Simulation summary

* ordered Ta0.5Nb0.5C (P3m1): LAK (remark: doubtful: it includes the strain energy of another functional's geometry) enthalpy of formation -0.54 eV per atom
* Co3Li2O8V (R-3m): DFT-PBE (remark: doubtful: it includes the strain energy of another functional's geometry) enthalpy of formation -1.60 eV per atom
* BaSrRu2O6 (Imm2): AM05 (remark: doubtful: it includes the strain energy of another functional's geometry) enthalpy of formation -1.95 eV per atom
* AlBi3O6 (Imm2): DFT-PBE (remark: doubtful: it includes the strain energy of another functional's geometry) enthalpy of formation -1.47 eV per atom
* AgInSn2 (P-6m2): WC enthalpy of formation 0.04 eV per atom
* Au5Ag2 (R-3m): DFT-PBE enthalpy of formation -0.03 eV per atom
* Au8Ca3 (Im-3m): DFT-PBEsol enthalpy of formation -0.50 eV per atom
* CdTe3Zn2 (Cm), Cm order with 39% unlike pairs: PBE+D3(BJ) (remark: doubtful: it includes the strain energy of another functional's geometry) enthalpy of formation -0.34 eV per atom
* Na2TaNbO6 (R3): DFT-PBEsol enthalpy of formation -2.67 eV per atom
* CSi3 (P2_1/m): PET-OMAD-S (machine-learned potential) enthalpy of formation 0.60 eV per atom
* F6Na2V (P-31m): DFT (r2SCAN) (remark: doubtful: it includes the strain energy of another functional's geometry) enthalpy of formation -3.13 eV per atom
* ordered HgS0.5Se0.5 (R-3m): PW91 enthalpy of formation -0.22 eV per atom
* ordered Ta0.4Nb0.6N (C2/m): DFT (LDA) (remark: doubtful: it includes the strain energy of another functional's geometry) enthalpy of formation -1.36 eV per atom
* Nb2O8RuW (Cmm2): vdW-DF-cx (remark: doubtful: it includes the strain energy of another functional's geometry) enthalpy of formation -2.26 eV per atom
* KPdFeF5 (Imma): PBE+U enthalpy of formation -2.35 eV per atom
* Se2Te2VZr, isolated sheet: DFT-PBEsol enthalpy of formation -0.75 eV per atom